a 7-layer stack of WSe2 in AbA BcB CaC AbA BcB CaC AbA stacking (sites lettered from the bottom, anions in capitals) was studied in rev-vdW-DF2 with spin-orbit coupling (remark: not checked against measurements), where its fraction of the VBM state localized on layer 6 from the bottom equals 1 %, its fraction of the VBM state localized on layer 7 from the bottom equals 99 %, its energy of the conduction band bottom at 0.56 of the Γ-to-K line with the top-side vacuum level set to zero equals -4.358 eV, its CBM weight on layer 1 from the bottom equals 27 %, its CBM weight on layer 2 from the bottom equals 38 % and its CBM weight on layer 3 from the bottom equals 24 %.